* the gas-phase reaction FeCp(SiH3)(CO)2 → Fe(SiH3)(CO)2 + Cp: CCSD(T)//PBE0-D3(BJ) (remark: not checked against measurements; a ground state's spin is unsure; a large T1 diagnostic) reaction enthalpy for bond cleavage at 298 K 477.3 kJ/mol
* gas-phase reaction SnF2(OH)2 → SnF(OH)2 + F: PBE0-D3(BJ) reaction enthalpy for bond cleavage at 298 K 445.5 kJ/mol, ΔS(298 K, 1 bar) for the reaction 139 J/(mol K)
* gas-phase reaction BBr3(NH3) → BBr3 + NH3: r2SCAN-D4//PBE0-D3(BJ) (remark: this method missed its lab check) reaction enthalpy for bond cleavage at 298 K 106.9 kJ/mol
* gas-phase reaction Zr(tBu)(NMe2)3 → Zr(NMe2)3 + tBu: ωB97M(2)//PBE0-D3(BJ) (remark: not checked against measurements) reaction enthalpy for bond cleavage at 298 K 263.9 kJ/mol
* gas-phase reaction ZnMe(OSiH3) → Zn(OSiH3) + Me: PBE0-D3(BJ) (remark: the same calculation in ωB97M-V missed its lab check) reaction enthalpy for bond cleavage at 298 K 311.3 kJ/mol, ΔS(298 K, 1 bar) for the reaction 141 J/(mol K)
* the gas-phase reaction ZnCl(NH2) → ZnCl + NH2: CCSD(T)//PBE0-D3(BJ) (remark: not checked against measurements) reaction enthalpy for bond cleavage at 298 K 354.9 kJ/mol
* the gas-phase reaction Ca(dmp)2 → Ca(dmp) + dmp, dmp: 3-dimethylaminopropyl: PBE0-D3(BJ) (remark: not checked against measurements) reaction enthalpy for bond cleavage at 298 K 261.0 kJ/mol, ΔS(298 K, 1 bar) for the reaction 204 J/(mol K)
* the gas-phase reaction Ru(acac)2(cod) → Ru(acac)(cod) + acac, acac: acetylacetonato, cod: 1,5-cyclooctadiene: ωB97M(2)//PBE0-D3(BJ) (remark: not checked against measurements) reaction enthalpy for bond cleavage at 298 K 315.3 kJ/mol
* gas-phase reaction SnH2(NMe3) → SnH2 + NMe3: r2SCAN-D4//PBE0-D3(BJ) (remark: not checked against measurements) reaction enthalpy for bond cleavage at 298 K 108.0 kJ/mol
* the gas-phase reaction NiCl2(CO) → NiCl2 + CO: ωB97M-V//PBE0-D3(BJ) (remark: this method missed its lab check; a ground state's spin is unsure) reaction enthalpy for bond cleavage at 298 K 46.1 kJ/mol, reaction free energy at 298 K and 1 bar 11 kJ/mol, reaction free energy at 500 K and 1 bar -13 kJ/mol, reaction free energy at 700 K and 1 bar -37 kJ/mol
* gas-phase reaction MoO(NEt2)4 → MoO(NEt2)3 + NEt2: ωB97M(2)//PBE0-D3(BJ) (remark: not checked against measurements) reaction enthalpy for bond cleavage at 298 K 172.4 kJ/mol
* gas-phase reaction AlMe2(CF3) → AlMe(CF3) + Me: CCSD(T)//PBE0-D3(BJ) (remark: not checked against measurements) reaction enthalpy for bond cleavage at 298 K 348.7 kJ/mol
* gas-phase reaction V(SMe)4 → V(SMe)3 + SMe: CCSD(T)//PBE0-D3(BJ) (remark: not checked against measurements) reaction enthalpy for bond cleavage at 298 K 261.0 kJ/mol
* gas-phase reaction Pd(iPrCp)2 → Pd(iPrCp) + iPrCp: ωB97M-V//PBE0-D3(BJ) (remark: not checked against measurements; a ground state's spin is unsure) reaction enthalpy for bond cleavage at 298 K 239.2 kJ/mol, reaction free energy at 298 K and 1 bar 175 kJ/mol, reaction free energy at 500 K and 1 bar 129 kJ/mol, reaction free energy at 700 K and 1 bar 84 kJ/mol
* the gas-phase reaction ZnCpMe → ZnMe + Cp: PBE0-D3(BJ) (remark: not checked against measurements) reaction enthalpy for bond cleavage at 298 K 291.4 kJ/mol, ΔS(298 K, 1 bar) for the reaction 185 J/(mol K)
* the gas-phase reaction WO2I2 → WOI2 + O: ωB97M-V//PBE0-D3(BJ) in PySCF (remark: not checked against measurements; unsure, as CCSD(T) disagrees) reaction enthalpy for bond cleavage at 298 K 641.9 kJ/mol
* gas-phase reaction Pb(NEtMe)2 → Pb(NEtMe) + NEtMe: ωB97M(2)//PBE0-D3(BJ) (remark: not checked against measurements) reaction enthalpy for bond cleavage at 298 K 197.7 kJ/mol
* gas-phase reaction Sn(iPr)(NMe2)3 → Sn(NMe2)3 + iPr: ωB97M(2)//PBE0-D3(BJ) reaction enthalpy for bond cleavage at 298 K 240.6 kJ/mol
* the gas-phase reaction GeFCl3 → GeCl3 + F: ωB97M-V//PBE0-D3(BJ) reaction enthalpy for bond cleavage at 298 K 493.7 kJ/mol, reaction free energy at 298 K and 1 bar 450 kJ/mol, reaction free energy at 500 K and 1 bar 421 kJ/mol, reaction free energy at 700 K and 1 bar 391 kJ/mol
* the gas-phase reaction SiMe3(Me-amd) → SiMe3 + Me-amd, Me-amd: N,N'-dimethylacetamidinato: r2SCAN-D4//PBE0-D3(BJ) (remark: not checked against measurements) reaction enthalpy for bond cleavage at 298 K 363.1 kJ/mol
* the gas-phase reaction Cu(hfac)(PF3) → Cu(hfac) + PF3, hfac: hexafluoroacetylacetonato: r2SCAN-D4//PBE0-D3(BJ) (remark: this method missed its lab check) reaction enthalpy for bond cleavage at 298 K 175.2 kJ/mol
* gas-phase reaction MoF6 → MoF5 + F: PBE0-D3(BJ) reaction enthalpy for bond cleavage at 298 K 352.1 kJ/mol, ΔS(298 K, 1 bar) for the reaction 172 J/(mol K)
* the gas-phase reaction Ti(OMe)3(OiPr) → Ti(OMe)2(OiPr) + OMe: r2SCAN-D4//PBE0-D3(BJ) (remark: not checked against measurements) reaction enthalpy for bond cleavage at 298 K 393.8 kJ/mol
* gas-phase reaction SiCpF3 → SiCpF2 + F: CCSD(T)//PBE0-D3(BJ) reaction enthalpy for bond cleavage at 298 K 681.1 kJ/mol
* gas-phase reaction Ga(OAc) → Ga + OAc: r2SCAN-D4//PBE0-D3(BJ) (remark: not checked against measurements) reaction enthalpy for bond cleavage at 298 K 428.3 kJ/mol
* gas-phase reaction TiCp2H2 → TiCp2H + H: CCSD(T)//PBE0-D3(BJ) (remark: not checked against measurements) reaction enthalpy for bond cleavage at 298 K 238.7 kJ/mol
* gas-phase reaction Ga(dmap) → Ga + dmap, dmap: 1-dimethylamino-2-propoxo: ωB97M(2)//PBE0-D3(BJ) (remark: not checked against measurements) reaction enthalpy for bond cleavage at 298 K 440.1 kJ/mol
* the gas-phase reaction Zr(MeCp)Et3 → Zr(MeCp)Et2 + Et: CCSD(T)//PBE0-D3(BJ) (remark: not checked against measurements) reaction enthalpy for bond cleavage at 298 K 264.1 kJ/mol
* gas-phase reaction GeMe(NH2)3 → GeMe(NH2)2 + NH2: PBE0-D3(BJ) (remark: not checked against measurements) reaction enthalpy for bond cleavage at 298 K 353.7 kJ/mol, ΔS(298 K, 1 bar) for the reaction 177 J/(mol K)
* gas-phase reaction WCl3(OH)3 → WCl2(OH)3 + Cl: ωB97M-V//PBE0-D3(BJ) reaction enthalpy for bond cleavage at 298 K 223.5 kJ/mol, reaction free energy at 298 K and 1 bar 181 kJ/mol, reaction free energy at 500 K and 1 bar 152 kJ/mol, reaction free energy at 700 K and 1 bar 123 kJ/mol
* gas-phase reaction ReCp(CO)2(NH3) → ReCp(CO)(NH3) + CO: PBE0-D3(BJ) (remark: not checked against measurements) reaction enthalpy for bond cleavage at 298 K 290.1 kJ/mol, ΔS(298 K, 1 bar) for the reaction 162 J/(mol K)
* gas-phase reaction BHMe2 → BHMe + Me: r2SCAN-D4//PBE0-D3(BJ) (remark: not checked against measurements) reaction enthalpy for bond cleavage at 298 K 407.4 kJ/mol